Calculated properties

According to DFT (r2SCAN), Mg6AlSn (space group #123) has an energy of formation of -0.1 eV/atom.
According to DFT (r2SCAN), Rb2MgSn (space group #63) has a quadrupole coupling size (Mg) of 19.4 MHz, a highest NQR line (Mg) of 5.81 MHz, a field gradient Vzz (Sn) of 2.70 ×10²¹ V/m² and a field gradient's asymmetry (Sn) of 0.78.
According to DFT (r2SCAN), TbTc2 (space group P63/mmc) has an absorption of a small sphere in water (400 to 700 nm) of 11 μm²/μm³ and an absorption of a small sphere in water (700 to 1350 nm) of 3.1 μm²/μm³.
At the DFT (r2SCAN) level, NaTlZrF6 (space group #163) shows an electrons per atom (filled shells, Tl 6s) of 1.9, a band centre from the valence band top (filled shells, Tl 6s) of -1.25 eV, an electrons per atom (filled shells, Tl 6p) of 0.3, a band centre from the valence band top (filled shells, Tl 6p) of -2.96 eV, an electrons per atom (filled shells, Zr 4d) of 1.5 and a band centre from the valence band top (filled shells, Zr 4d) of -3.64 eV.